Simulation summary

compound; symmetry; case; theory; cell volume per atom [Å^3/atom]
LiCuGa₂Se₄; I4̄; ε_[110] = -0.75%, uniaxial; vdW-DF; 24.9